We ran PW6B95-D3(BJ)//ωB97X-D3(BJ) on the vapor-phase ligand metathesis of MoO2Br2 with Zn(C2H5)2 giving MoO2(C2H5)Br and Zn(C2H5)Br (remark: not checked against measurements) and found that its ΔH‡ (298 K, singlet path, vs. separated reactants) is -5.1 kJ mol⁻¹.
When NiF2 adsorbed on Ni-terminated δ-Ni2Si(100) (axes b < a < c) is calculated with RPBE//rev-vdW-DF2 (remark: the same calculation in rev-vdW-DF2 missed its lab check on binding energies; a pose with a barely broken bond is lower; some starts fell apart, so it may be short-lived), the harmonic free energy of adsorption at 10 Pa and 200 °C is -0.75 eV, the harmonic free energy of adsorption at 10 Pa and 300 °C is -0.50 eV and the harmonic free energy of adsorption at 10 Pa and 400 °C is -0.25 eV.
We ran harmonic transition-state theory on r2SCAN+rVV10//rev-vdW-DF2 on the step in which adsorbed CH3CH and adsorbed O react to give adsorbed CH2CH and adsorbed OH on Mo(110) (remark: the same calculation in rev-vdW-DF2 missed its lab check on barriers) and found that its log10 of the forward rate constant in s⁻¹ at 200 °C, per site at unit coverages is -0.7, its log10 of the forward rate constant in s⁻¹ at 300 °C, per site at unit coverages is 1.7, its log10 of the forward rate constant in s⁻¹ at 400 °C, per site at unit coverages is 3.3 and its log10 of the reverse rate coefficient in s⁻¹ per surface site at 300 °C, for unit coverages of the reacting species is 5.1.
We ran HSE06+D3(BJ)//r2SCAN+rVV10 on Co_2/CH3–Si(111) (one CH3 on each top-layer Si atom) (most stable configuration found, no reaction with the surface) (remark: the same calculation in r2SCAN+rVV10 missed its lab check; may include a change of the surface itself; an atom lies within the surface; a much lower form may have been missed; the flat form isn't level) and found that its average binding energy per atom of the supported cluster, free-atom reference (positive = bound) is 2.31 eV.
We ran transition-state theory on ωB97M-V//r2SCAN+rVV10 on the reaction O-H* + Ru(tmm)(CO)3 → O-Ru(CO)3(tmm·H)* (Ru(tmm)(CO)3 = tricarbonyl(trimethylenemethane)ruthenium) on amorphous Al2O3 with 7.2 OH per nm² (1.11 nm² cell, gas at 10 Pa) (remark: r2SCAN+rVV10 missed its lab check on sticking probabilities; a lower path may exist; one patch of a glass that a learned potential made; the slab has a lower form; with estimated vibrations) and found that its log10 of the rate constant from the adsorbed state in s⁻¹ at 250 °C is 1.1.
When HBr adsorbed on the hydroxylated monoclinic HfO2 (001) surface (7.6 bridging OH/nm²) (intact molecule, surface coverage 0.95 nm^-2) is calculated with ωB97M-V//r2SCAN+rVV10 (remark: not checked against measurements; at best metastable, as a reacted form is lower in r2SCAN+rVV10), the E_ads (negative for stable adsorption) is -0.36 eV.
When an O atom (bonded to 3 Ga; 2.96 Å from the defect) (the lower in coupling of 2 such) at an O vacancy (charge 0; the missing O was bonded to 3 Ga; nearest metals Ga at 1.3 Å, Ga at 1.7 Å, Ga at 3.0 Å, Ga at 3.2 Å and Ga at 3.3 Å) in amorphous Ga2O3 is calculated with r²SCAN (remark: such values missed their lab check; a learned potential made the glass; includes a lasting rearrangement of the glass), the ¹⁷O quadrupolar coupling constant C_Q is 5.12 MHz and the quadrupole asymmetry parameter η is 0.51.
When a Cl atom (in BCl2; bonded to B; one of 2 alike) of reacted BCl3 (split into BCl2 (on O) and Cl (on Si)) on a-SiO2 (4.1 F/nm²) (adsorption density 0.69 nm⁻²) is calculated with r2SCAN ΔSCF on r2SCAN+rVV10 geometries (remark: its lab check passed, but had no case like this; one small patch, and a learned potential made the glass; the surface is metastable, as it has a lower form; other products may be lower), the Cl 2p3/2 binding energy (referenced to the vacuum level of the adsorbate-free surface, calibrated to one measured line) is 206.30 eV.
We ran HSE06 on r2SCAN+rVV10 geometries on non-polar orthorhombic (Pbcn) HfO2 with Sn on 6.25% of the cation sites and uncompensated vacancies on 1.56% of the O sites (stress-free, one quasi-random Hf30Sn2O63 cell) (remark: not checked against measurements) and found that its energy above the polar orthorhombic phase (Pca2_1) is -12.5 meV per formula unit.
When an H atom (neighbours Zn at 1.62 Å (which has 3 O), Zn at 1.76 Å (4 O); nearest O at 2.54 and 2.58 Å) at an O vacancy holding two H (charge 0; as two H on metals; the missing O was bonded to 2 In and 2 Zn; nearest metals In at 1.9 Å, In at 2.2 Å, Zn at 2.3 Å, Zn at 2.3 Å and Ga at 3.4 Å) in low-density a-InGaZnO4 (ρ = 5.24 g/cm³) is calculated with r²SCAN (remark: such values missed their lab check, which had only other elements; a learned potential made the glass), the electric quadrupole coupling constant C_Q of the ²H nucleus is 0.050 MHz and the quadrupole asymmetry parameter η is 0.61.
We ran r2SCAN+rVV10 on the reaction Si-O + H2S → Si-SH + H-O of one molecule with one Si-O bond in organosilicate glass (SiCOH) with CH3/Si = 2/3 (Si27C18O45H54 model) (at one typical 1.62 Å bond of the attacked SiO4 unit, leaving O shared by 2 Si with a bond angle of 139°, product-state values) (remark: the glass is a bond-switching model) and found that its leaving-group distance d(Si–O_lg) at the attacked Si is 3.22 Å, its internuclear distance r between the attacked silicon and the sulfur of the attacking molecule is 2.11 Å, its distance d(S–H) between the molecule's S and the H being transferred is 3.43 Å and its distance between the leaving O and the transferred H is 0.97 Å.
We ran GGA-PBEsol on HfBeSi (P63/mmc) (r2SCAN structure) and found that its G/A (ballistic) across (0001) is 0.195 ×10¹⁵ S/m², its G/A (ballistic) across (10-10) is 0.185 ×10¹⁵ S/m², its G/A (ballistic) across (11-20) is 0.183 ×10¹⁵ S/m² and its G/A (ballistic) across (10-11) is 0.188 ×10¹⁵ S/m².
We ran ωB97M-V/SMD//B3LYP-D4 on the second transition state in the aqueous cleavage of the Zn-O bond of Zn(OH)(H2O)2-OGa(OH)2(H2O) (a cluster model of an oxide of In, Ga, Zn or Sn, such as IGZO or ITO) by HF with H3O⁺ (3 further explicit waters, etchant at 1 mol/L, its parts already together, a path on which the metal first binds the new group; at this point: Zn-O breaks) and found that its charge of the central Zn in Knizia's intrinsic atomic orbital scheme is 1.58 e and its charge of the departing O atom in the intrinsic atomic orbital basis is -0.91 e.
When the gas-phase reaction GeH3(NEt2) → GeH3(NHEt) + C2H4 is calculated with PBE0-D3(BJ) (remark: not checked against measurements), the single-step barrier height in enthalpy at 298 K is 259.8 kJ mol⁻¹ and the one-step activation entropy at 298 K and 1 bar is -1 J/(mol K).
When MoF5(NH2) → MoF4(NH2) + F (gas phase) is calculated with CCSD(T)//ωB97X-D3(BJ) (remark: not checked against measurements; some of this molecule's thresholds have a large triples correction), the bond dissociation energy at 0 K is 3.23 eV.
We ran HISS on Se on Ge's site in diamond-cubic Ge (Fd-3m) (net spin 1 μB at charge +1 and 0 μB at charge 0) (remark: such barriers missed their lab check, and real ones can be far lower) and found that its ΔEb for e⁻ capture (Marcus), initial charge state +1 is 0.88 eV.
We ran r2SCAN + Boltzmann transport with a constant mean free path on YRh2 (Fd-3m) (DFT-r2SCAN optimised crystal structure) (remark: this method missed its lab check) and found that its 295 K ordinary Hall coeff. (low field, − for electrons, + for holes) is 2.32 ×10⁻¹⁰ m³/C.
When Cr adatom on suspended single-layer 1H-MoS2 with a single Re_Mo substitution is calculated with RPBE on r2SCAN+rVV10 geometries (remark: the same calculation in r2SCAN+rVV10 missed its lab check), the E_sheet + E_free atom − E_sheet+atom at the most stable site is 0.94 eV and the energy at the most stable site relative to an adatom on the pristine sheet is -0.10 eV.
When gaseous GeF2Br (name: bromodifluorogermyl radical) is calculated with ωB97X-D3(BJ), the ZPE correction is 0.142 eV.
We ran ωB97M-V//ωB97X-D3(BJ) on gaseous Mo(CO)2(PF3) (name: dicarbonyl(trifluorophosphine)molybdenum) and found that its Mo(4d) character of the hole left by vertical ionisation is 71 %, its O(2p) character of the hole left by vertical ionisation is 17 %, its C(2p) character of the hole left by vertical ionisation is 8 % and its root-mean-square orbital radius r_rms of the electron removed by vertical ionization is 1.7 Å.
We ran HSE on LiPtAl2 (Fm-3m) (r2SCAN structure) and found that its G/A (ballistic) across (001) is 0.681 ×10¹⁵ S/m², its G/A (ballistic) across (110) is 0.689 ×10¹⁵ S/m² and its G/A (ballistic) across (111) is 0.724 ×10¹⁵ S/m².
When the aqueous PO(OH)2-OPO(OH)2 + OH⁻ reaction (P–O cleavage, cluster model of phosphosilicate glass) (3 additional explicit water molecules, 1 M etchant, dissociative pathway) is calculated with ωB97M-V/C-PCM//B3LYP-D4 (remark: this method missed its lab check; the change with temperature is unreliable), the log10 of the per-bond transition state theory rate in s⁻¹ at 80 °C in 1 M etchant is -2.2.
We ran RPBE on rescaled r2SCAN geometries on a free-standing (110) nanofilm (thickness 0.82 nm) of ruthenium monosilicide (Pm-3m) (4 ML, T = 300 K, I ∥ [001]) (remark: not checked against measurements) and found that its ballistic electrical conductance per unit width with a rigid -0.2 eV shift of the Fermi level is 8.01 G₀/nm, its ballistic electrical conductance per unit width with a rigid -0.1 eV shift of the Fermi level is 8.20 G₀/nm, its ballistic electrical conductance per unit width with a rigid +0.1 eV shift of the Fermi level is 8.52 G₀/nm and its ballistic electrical conductance per unit width with a rigid +0.2 eV shift of the Fermi level is 8.43 G₀/nm.
We ran r2SCAN+rVV10//rev-vdW-DF2 on the reaction Al(CH3)2Br* → Al(CH3)2* + Br* on Al-terminated Al3Ti(110) (remark: the same calculation in rev-vdW-DF2 missed its lab check; an adsorbate has partly split; only an estimate, as no saddle converged; the top lies below the separated reactants or products) and found that its activation barrier relative to the adsorbed reactant is -0.14 eV.